Formula	Space group	Case	Functional	Remark	Mean Fermi velocity [10⁵ m/s]
B2 PdCu	Pm-3m	at 12 GPa	DFT (r2SCAN)	-	4.374
CuAl2	P4/mmm, no. 123	-	revPBE	doubtful	10.04
B2 TiRu	Pm-3m	-	vdW-DF-cx	doubtful	6.597
SnCa	Cmcm, no. 63	-	DFT (PBEsol)	doubtful	3.869